Computed values

At the DFT-r2SCAN level, F7NbSr (space group P21/m) shows an electron DOS effective mass of 21 mₑ, a CB effective density of states at 300 K of 2.4e+21 cm^-3, a CB1–CB2 separation of 0.00 eV, a mh of 5.8 mₑ, a hole DOS effective mass of 5.7 mₑ and a Nv at 300 K of 3.4e+20 cm^-3. At the DFT-r2SCAN level, FePt12Ti3 (space group P4/mmm) shows a Bader volume averaged over Ti sites of 8.7 Å³, a Bader volume averaged over Fe sites of 9.8 Å³ and a Bader volume averaged over Pt sites of 16.9 Å³. According to DFT-r2SCAN, Cu2F6Fr (space group I41/amd) has a ⟨q_Bader⟩(Fr) of 0.96 e, a ⟨q_Bader⟩(Cu) of 1.63 e and a ⟨q_Bader⟩(F) of -0.70 e. At the DFT-r2SCAN level, RuY2Zn (space group Fm-3m) shows an interband ε2 at 0.5 eV of 64, an interband ε2 at 0.75 eV of 35, an interband ε2 at 1 eV of 14, an interband ε2 at 1.25 eV of 18, an interband ε2 at 1.5 eV of 14 and an interband ε2 at 2 eV of 13. At the DFT-r2SCAN level, CuIrSn2 (space group P-3m1) shows a spectral extent of optical hyperbolicity of 0.00 eV and a mean imaginary dielectric constant ε₂ due to interband transitions at wavelengths of 800 to 2500 nm of 23. At the DFT-r2SCAN level, YZr2Ga2 (space group P4/mbm) shows a spontaneous magnetization of 0.13 T and a DOS spin polarization at EF of 17 %. At the DFT-r2SCAN level, O8Ra2Rh3 (space group P-1) shows a calculated VBM–CBM gap of 0.31 eV. According to DFT-r2SCAN, Al4Pt4Y3 (space group Immm) has a ħω_p of 3.72 eV, a root-mean-square Fermi velocity of 4.05 ×10⁵ m/s, a figure of merit ρ0λ of 16.3 ×10⁻¹⁶ Ω m², a min. plasma freq. of 3.01 eV, a max. plasma freq. of 4.81 eV and a ρ × λ (best axis) of 10.3 ×10⁻¹⁶ Ω m². At the DFT-r2SCAN level, In2IrSc8 (space group Immm) shows a Bader volume averaged over Sc sites of 15.0 Å³, a Bader volume averaged over Ir sites of 42.7 Å³ and a Bader volume averaged over In sites of 42.6 Å³. At the DFT-r2SCAN level, Mg3Pd2RhY3 (space group P-62m) shows a Bader volume averaged over Y sites of 17.2 Å³, a Bader volume averaged over Mg sites of 7.8 Å³, a Bader volume averaged over Rh sites of 43.2 Å³ and a Bader volume averaged over Pd sites of 37.0 Å³. According to r2SCAN+rVV10 shifted to the HSE06 gap, Bi2RaSr2 (space group P-3m1) has a calculated onset–gap separation (E_onset − E_gap) of 0.23 eV, a threshold energy for direct absorption of 10 per micrometer of 2.00 eV, a direct contribution to the absorption coefficient at 589 nm of 16 per μm and a photovoltaic efficiency limit of a 0.5 μm film from direct optical transitions of 27.8 %. At the DFT-r2SCAN level, AlLa2Y (space group P4/mmm) shows a shear modulus of elasticity of 30.9 GPa, a Young's modulus E of 74.3 GPa, a Poisson's ratio ν of 0.20, a ρ of 5.49 g cm⁻³, a bulk modulus B of 41.6 GPa and a universal anisotropy index A^U of 0.26.